As measured, KI (Fm-3m) has a = 7.066 Å and a density of 3.13 g/cm³ (cubic, specific gravity). PBEsol predicts that KI (Fm-3m) has an a-axis length of 7.015 Å, a density of 3.194 g cm⁻³, an average nearest-neighbor distance ⟨d<sub>NN</sub>⟩ of 3.507 Å, a minimum first-shell distance around K of 3.507 Å and a distance from K to its farthest first-shell neighbor of 3.507 Å. r2SCAN predicts that AlB<sub>2</sub>N<sub>2</sub>P (P3m1) (-1% biaxial strain in the (0001) plane) has an a-axis length of 2.958 Å, a lattice constant c of 7.442 Å, a density of 3.169 g cm⁻³, an average nearest-neighbor distance ⟨d<sub>NN</sub>⟩ of 1.651 Å, a minimum first-shell distance around Al of 1.839 Å and a distance from Al to its farthest first-shell neighbor of 1.839 Å.